| formula | space group | case | theory | result |
|---|---|---|---|---|
| ZrMo5N6 | C2/m | - | DFT (PBEsol) | unit-cell parameter a 14.85 angstrom; b lattice parameter 2.874 angstrom; c-axis lattice parameter 5.684 angstrom; density ρ 8.966 g/cm^3; average nearest-neighbour interatomic distance 2.148 angstrom; lattice parameter β (conventional cell) 90.07 ° |
| orthorhombic InB3N4 | Pmm2 | under 1.5 GPa pressure | rev-vdW-DF2 | unit-cell parameter a 2.666 angstrom; b lattice parameter 6.031 angstrom; c-axis lattice parameter 9.943 angstrom; density ρ 4.223 g/cm^3; average nearest-neighbour interatomic distance 1.507 angstrom; In-site bond length averaged over the 3 nearest neighbours 2.019 angstrom |